Calculated properties

(110)-oriented AlCoIrMn surface (F-43m), 6.2 Å thick; HSE06 hybrid DFT (remark: doubtful: it includes the strain energy of another functional's geometry); surface formation energy: 1.98 J m-2
CrSeI (P21/m); HSE12s; total magnetic moment per atom: 1.00 μB/atom
YbHg2 (P6/mmm); PET-OMat-S (machine-learned potential) (remark: without LO-TO splitting); highest-frequency Γ mode without LO–TO splitting: 130 1/cm
In6TaVO8 (Pmm2); MS1 (remark: doubtful); electron effective mass: 0.50 m_e
MgAu2Al (I4/mmm); r2SCAN meta-GGA; atomic volume: 16.6 Å³ per atom
huanzalaite (magnesium tungstate), strontium-on-tungsten substitution, 1 in every 8 substituted; DFT (PBEsol); total magnetization of the cell: 4 μ_B; largest local magnetic moment (spin contribution): 0.750 μ_B
SnClBr (Pnma), neutral chlorine interstitial, 24-atom simulation cell; DD-r²SCANH (remark: doubtful); computed width of the largest electronic gap close to EF: 1.656 eV; total magnetization of the cell: 0.000 μ_B; largest local magnetic moment (spin contribution): 0.000 μ_B
Mg4BC (P3m1); HSE06 hybrid DFT; heat of formation: 0.09 eV atom⁻¹
lithium niobite (LiNbO2), arsenic-on-oxygen substitution, 1 in every 16 substituted; SevenNet-l3i5 (machine-learned potential); substitution energy: 6.14 eV
HfZrCS (P-6m2), Se substituting for S (next to 6 Hf), 1 in 8; DFT (PBEsol); substitution energy: 0.85 eV
(001)-oriented BiPtS surface (P213), 6.3 Å thick; MS-B86bl; computed E_gap: 0.32 eV
Hf3Zn2 (P4/mmm), (110) surface, 9.1 Å film; r2SCAN meta-GGA; average DOS within approximately ±0.2 eV of the Fermi level: 0.886 states/eV per atom